Simulation summary

Formula; Method; Remark; Result
I-42d ZnGeAs2(100) on F-43m GaAs(100), fit 2; r²SCAN+rVV10; -; "work of separation 2.08 J/m²; shortest distance across 2.42 Å; interface dipole -0.174 eV"
Fm3̄m Au (111) on a Pmmn Ag₃Sn (100) substrate; r²SCAN+rVV10; -; "work of separation 2.32 J/m²; shortest distance across 2.84 Å; contact potential 0.507 eV"
P-3m1 MgI2(0001) on P-3m1 Ge2Sb2Te5(0001); r²SCAN+rVV10; -; "work of separation 0.229 J/m²; shortest distance across 4.18 Å; interface dipole -0.170 eV"
Pmc2₁ AlGaN₂ (100) [wurtzite (11-20)] on a C2/c Nb₂O₅ (100) substrate; r²SCAN+rVV10; -; "work of separation 2.67 J/m²; shortest distance across 1.81 Å; interface dipole -1.14 eV"
F4̄3m ZnTe (100) on a P4/n SrBr₂ (001) substrate; r²SCAN+rVV10; -; "work of separation 0.283 J/m²; shortest distance across 2.41 Å; interface dipole 0.486 eV"
Pm-3m Cu3Au(100) on Fm-3m LaS(100); r²SCAN+rVV10; -; "work of separation 1.74 J/m²; shortest distance across 2.89 Å; contact potential 2.83 eV"
Fm3̄m Al (111) on a Pnma BaBr₂ (001) substrate; r²SCAN+rVV10; this method failed a lab check: work of separation; work of separation 0.371 J/m²
Ag (111)/Sr-terminated SrHfO₃ (101) interface; r²SCAN+rVV10; this method failed a lab check: a work of adhesion's change between two substrates; "work of separation 0.720 J/m²; work of adhesion (at most twice the metal's surface energy) 0.720 J/m²; contact angle 115 degrees"
P4/nmm LaOCl (001) on a P6₃/mmc InSe (0001) substrate; r²SCAN+rVV10; -; "work of separation 0.188 J/m²; shortest distance across 3.45 Å; interface dipole 0.0702 eV"
R3̄m YOF (011̄2) on a R3̄m Al₄C₃ (0001) substrate, fit 2; r²SCAN+rVV10; -; "work of separation 0.669 J/m²; shortest distance across 1.91 Å; interface dipole -0.735 eV"
Fm-3m NaBr(100) on Fm-3m GeTe(100), fit 2; r²SCAN+rVV10; -; "work of separation 0.244 J/m²; shortest distance across 3.43 Å; interface dipole -0.0797 eV"
R3̄m CuRhO₂ (101̄4) on an I4₁/amd LuVO₄ (100) substrate; r²SCAN+rVV10; -; "work of separation 0.805 J/m²; shortest distance across 1.98 Å; interface dipole 0.171 eV"
Fm3̄m Rh (100) on a Fm3̄m BaO (100) substrate; r²SCAN+rVV10; this method failed a lab check: work of separation; work of separation 1.36 J/m²
Fm-3m LuS(100) on Pm-3m BaSnO3(100); r²SCAN+rVV10; this method failed a lab check: work of separation; work of separation 3.26 J/m²
P63mc BeO(10-10) on R-3m LaCuO2(11-20), fit 2; r²SCAN+rVV10; -; "work of separation 1.01 J/m²; shortest distance across 1.59 Å; interface dipole 1.66 eV"
Fd3̄m Si (100) on a P4₂/nmc HfO₂ (100) substrate, fit 2; r²SCAN+rVV10; -; "work of separation 1.57 J/m²; shortest distance across 1.66 Å; interface dipole 1.91 eV"